monoclinic (P21/c) HfO2 with Nd on 6.25% of the cation sites and compensating vacancies on 1.56% of the O sites, clamped to the polar phase's (001) plane at -2% biaxial strain, in its own lowest orientation, one quasi-random Hf30Nd2O63 cell by r²SCAN+rVV10 → average Born effective charge of Nd 4.17 e, average Born effective charge of Hf 5.12 e, average Born effective charge of O -2.57 e